[HSE06] Mn2IrCo2PtAl2 in P-4m2, tetragonal: calculated band gap = 0.0 eV
[HSE06+D3] C11H17NO3 in P1, triclinic (remark: doubtful): mean electron effective mass = 4.11 electron masses
[r2SCAN] Ce-Ir compound CeIr3 in R-3m, rhombohedral, uniaxial ε_[11-20] = +1.6%, ε_⊥ = 0: mean distance to the nearest neighbour = 2.756 Å, shortest distance from Ir to its first shell of neighbours = 2.652 Å, longest distance from Ir to its first shell of neighbours = 3.472 Å
[PET-MAD-S 1.6+D3(BJ) (machine-learned potential)] TeAsI in P3m1: elastic constant C44 = 10.93 GPa, Poisson's ratio (Hill average) = 0.240